Calculated properties

With MACE-MPA-0 (machine-learned potential), we obtain for ZnBaAsI in Pmm2, No. 25 a formation energy from the elements of -0.8 eV per atom.
With r2SCAN, we obtain for Sc$_{2}$HgS$_{4}$ in P-42m, No. 111 a formation energy from the elements of -1.4 eV per atom.
Calculations on W$_{6}$Ti in Fmmm, No. 69 with PBEsol yield a formation energy from the elements of 0.0 eV per atom.
With PBE+U, we obtain for MnK$_{2}$RbO$_{3}$ in C2/m, No. 12 a formation energy from the elements of -1.7 eV per atom.
With PET-OMat-S (machine-learned potential), we obtain for ordered HfS$_{1.5}$Se$_{0.5}$ in P3m1, No. 156 (remark: doubtful: it includes the strain energy of another functional's geometry) a formation energy from the elements of -1.5 eV per atom.
With PET-MAD-S 1.6+D3(BJ) (machine-learned potential), we obtain for SnPbBa$_{2}$H$_{8}$ in P4mm, No. 99 a formation energy from the elements of -0.2 eV per atom.
With PBE, we obtain for TaBiPb$_{2}$O$_{6}$ in Pmm2, No. 25 (remark: doubtful: it includes the strain energy of another functional's geometry) a formation energy from the elements of -1.7 eV per atom.
Calculations on ordered Hf$_{0.5}$Zr$_{0.5}$Si$_{0.5}$Ge$_{0.5}$ in Pm, No. 6 with PET-MAD-S 1.6 (machine-learned potential) yield a formation energy from the elements of -0.8 eV per atom.
With PBE, we obtain for ordered NiGe$_{0.5}$Si$_{0.5}$ in P2$_{1}$/m, No. 11 (remark: doubtful: it includes the strain energy of another functional's geometry) a formation energy from the elements of -0.4 eV per atom.
With PET-OMat-S (machine-learned potential), we obtain for Sb$_{2}$GaP$_{2}$As in P3m1, No. 156 a formation energy from the elements of 0.1 eV per atom.
With AM05, we obtain for niobium phosphide (NbP) in P-6m2, No. 187 a formation energy from the elements of -1.1 eV per atom.
Calculations on ScAgO$_{2}$ in I4$_{1}$/amd, No. 141 with MACE-MPA-0+D3(BJ) (machine-learned potential) yield a formation energy from the elements of -2.2 eV per atom.
With PBE+U, we obtain for Mn5CdO8 in F222 a formation energy from the elements of -2.0 eV per atom.
Calculations on HfNbSe2Te2 in P3m1 with rev-vdW-DF2 yield a formation energy from the elements of -0.8 eV per atom.
Calculations on RuAgK$_{2}$F$_{6}$ in Fm-3m, No. 225 with PBE (remark: doubtful: it includes the strain energy of another functional's geometry) yield a formation energy from the elements of -2.0 eV per atom.
Calculations on NbTiCa$_{2}$Se$_{6}$ in P-3m1, No. 164 with r2SCAN (remark: doubtful: it includes the strain energy of another functional's geometry) yield a formation energy from the elements of -1.3 eV per atom.
Calculations on NiCo$_{3}$Fe$_{4}$ in P4/mmm, No. 123 with PBE yield a formation energy from the elements of 0.0 eV per atom.
With PET-OMat-S (machine-learned potential), we obtain for SnAlLa$_{6}$ in P4/mmm, No. 123 a formation energy from the elements of -0.3 eV per atom.
With MACE-MPA-0 (machine-learned potential), we obtain for Li$_{2}$Na$_{2}$OS in R3m, No. 160 a formation energy from the elements of -1.2 eV per atom.
Calculations on SiHfCN in Cm with PET-MAD-S 1.6 (machine-learned potential) yield a formation energy from the elements of -0.6 eV per atom.
Calculations on palladium(II) selenide (PdSe) in F-43m, No. 216 with PBE yield a formation energy from the elements of -0.1 eV per atom.
Calculations on Ba3CoMnO6 in R-3c with PBE+U yield a formation energy from the elements of -2.4 eV per atom.
Calculations on ordered In$_{0.5}$Ga$_{1.5}$O$_{3}$ in Cm, No. 8 with PBEsol yield a formation energy from the elements of -1.8 eV per atom.
Calculations on TiSiC$_{2}$ in P6$_{3}$mc, No. 186 with r2SCAN (remark: doubtful: it includes the strain energy of another functional's geometry) yield a formation energy from the elements of -0.2 eV per atom.